Calculated properties

| formula | symmetry | theory | result |
|---|---|---|---|
| Ba2AuP | R3m | r²SCAN+rVV10 | elastic constant (C11) 47.3 GPa; elastic constant (C12) 22.3 GPa; elastic constant (C13) 19.2 GPa; elastic constant (C33) 47.9 GPa; elastic constant (C44) 16.9 GPa; elastic constant (C14) -3.2 GPa |
| PdCu$_{2}$Ga$_{2}$ | No. 12 | DFT (r2SCAN) | elastic constant (C11) 226 GPa; elastic constant (C12) 133 GPa; elastic constant (C13) 103 GPa; elastic constant (C22) 155 GPa; elastic constant (C23) 143 GPa; elastic constant (C33) 162 GPa |
| triclinic FeVO$_{4}$ | - | r²SCAN+U | elastic constant (C44) 49.7 GPa; elastic constant (C55) 34.7 GPa; elastic constant (C66) 41.1 GPa; elastic constant (C14) 4.6 GPa; elastic constant (C15) 9.7 GPa; elastic constant (C16) 9.7 GPa |
| C$_{4}$H$_{8}$CuN$_{4}$O$_{8}$ | No. 15 | r²SCAN+rVV10 | elastic constant (C11) 35.7 GPa; elastic constant (C12) 13.6 GPa; elastic constant (C13) 22.6 GPa; elastic constant (C22) 59.1 GPa; elastic constant (C23) 29.9 GPa; elastic constant (C33) 63.2 GPa |
| Cr$_{3}$CoIr$_{4}$ | No. 139 | DFT (r2SCAN) | elastic constant (C11) 406 GPa; elastic constant (C12) 163 GPa; elastic constant (C13) 179 GPa; elastic constant (C33) 373 GPa; elastic constant (C44) 209 GPa; elastic constant (C66) 222 GPa |
| RuB4 | Pmmn | DFT (r2SCAN) | elastic constant (C44) 341 GPa; elastic constant (C55) 125 GPa; elastic constant (C66) 175 GPa |
| ErCuW2O8 | P-1 | DFT (r2SCAN) | elastic constant (C11) 181 GPa; elastic constant (C12) 102 GPa; elastic constant (C13) 55.0 GPa; elastic constant (C22) 253 GPa; elastic constant (C23) 85.5 GPa; elastic constant (C33) 119 GPa |
| Nb$_{3}$Rh$_{2}$Ir | No. 123 | DFT (r2SCAN) | elastic constant (C11) 407 GPa; elastic constant (C12) 139 GPa; elastic constant (C13) 185 GPa; elastic constant (C33) 412 GPa; elastic constant (C44) 115 GPa; elastic constant (C66) 34.7 GPa |
| SrNi$_{2}$S$_{4}$ | No. 11 | DFT (r2SCAN) | elastic constant (C44) 25.2 GPa; elastic constant (C55) 31.0 GPa; elastic constant (C66) 33.4 GPa; elastic constant (C15) -11.3 GPa; elastic constant (C25) -13.1 GPa; elastic constant (C35) 4.8 GPa |
| V$_{10}$Si$_{6}$C | No. 162 | DFT (r2SCAN) | elastic constant (C11) 424 GPa; elastic constant (C12) 130 GPa; elastic constant (C13) 106 GPa; elastic constant (C33) 401 GPa; elastic constant (C44) 143 GPa; elastic constant (C15) 12.2 GPa |
| C$_{4}$H$_{6}$CuO$_{6}$ | No. 14 | r²SCAN+rVV10 | elastic constant (C44) 24.1 GPa; elastic constant (C55) 26.8 GPa; elastic constant (C66) 10.0 GPa; elastic constant (C15) 18.1 GPa; elastic constant (C25) -7.1 GPa; elastic constant (C35) 18.2 GPa |
| CaScZnGa | No. 216 | DFT (r2SCAN) | elastic constant (C11) 92.6 GPa; elastic constant (C12) 42.7 GPa; elastic constant (C44) 52.5 GPa |
| MgZn2-type YbMg$_{2}$ | - | DFT (r2SCAN) | elastic constant (C11) 67.4 GPa; elastic constant (C12) 19.9 GPa; elastic constant (C13) 14.7 GPa; elastic constant (C33) 74.5 GPa; elastic constant (C44) 20.3 GPa |
| TiFeNiIr | No. 47 | DFT (r2SCAN) | elastic constant (C11) 334 GPa; elastic constant (C12) 192 GPa; elastic constant (C13) 165 GPa; elastic constant (C22) 291 GPa; elastic constant (C23) 163 GPa; elastic constant (C33) 264 GPa |
| La4In3Ge | Pmm2 | DFT (r2SCAN) | elastic constant (C44) 23.2 GPa; elastic constant (C55) 19.7 GPa; elastic constant (C66) 52.8 GPa |
| SrFeN2 | P-1 | DFT (r2SCAN) | elastic constant (C24) 6.4 GPa; elastic constant (C25) -9.8 GPa; elastic constant (C26) 4.0 GPa; elastic constant (C34) 11.9 GPa; elastic constant (C35) 3.0 GPa; elastic constant (C36) -7.4 GPa |
| SrTeO4 | I41/a | DFT (r2SCAN) | elastic constant (C11) 130 GPa; elastic constant (C12) 66.0 GPa; elastic constant (C13) 43.4 GPa; elastic constant (C33) 108 GPa; elastic constant (C44) 34.5 GPa; elastic constant (C66) 50.2 GPa |
| Y$_{2}$(CN$_{2}$)$_{3}$ | No. 167 | DFT (r2SCAN) | elastic constant (C11) 79.3 GPa; elastic constant (C12) 55.6 GPa; elastic constant (C13) 74.2 GPa; elastic constant (C33) 277 GPa; elastic constant (C44) 22.5 GPa; elastic constant (C14) 2.2 GPa |
| Dy$_{3}$Co$_{2}$Ge$_{4}$ | No. 12 | DFT (r2SCAN) | elastic constant (C46) 8.9 GPa |
| C$_{4}$H$_{6}$N$_{7}$NaO$_{2}$ | No. 14 | r²SCAN+rVV10 | elastic constant (C46) -0.3 GPa |
| CaY$_{2}$S$_{4}$ | No. 62 | DFT (r2SCAN) | elastic constant (C11) 108 GPa; elastic constant (C12) 38.6 GPa; elastic constant (C13) 50.1 GPa; elastic constant (C22) 142 GPa; elastic constant (C23) 31.8 GPa; elastic constant (C33) 108 GPa |
| CrV$_{2}$O$_{6}$ | No. 7 | r²SCAN+U | elastic constant (C44) 117 GPa; elastic constant (C55) 118 GPa; elastic constant (C66) 37.5 GPa; elastic constant (C15) 1.1 GPa; elastic constant (C25) 2.5 GPa; elastic constant (C35) -4.8 GPa |
| C$_{8}$H$_{4}$Br$_{6}$ | No. 15 | r²SCAN+rVV10 | elastic constant (C44) 7.7 GPa; elastic constant (C55) 5.2 GPa; elastic constant (C66) 9.5 GPa; elastic constant (C15) -0.4 GPa; elastic constant (C25) 2.7 GPa; elastic constant (C35) 0.7 GPa |
| ordered Ta$_{0.25}$Nb$_{0.75}$Mn$_{2}$ | No. 1 | DFT (r2SCAN) | elastic constant (C45) -0.2 GPa; elastic constant (C46) 0.2 GPa; elastic constant (C56) -0.6 GPa |